Computed values

According to GGA-PBEsol, a (1 0 0) slab of AlFrPo$_{2}$ [C2/c, no. 15] (thickness t = 11.2 Å) has a calculated energy gap of 1.3 eV.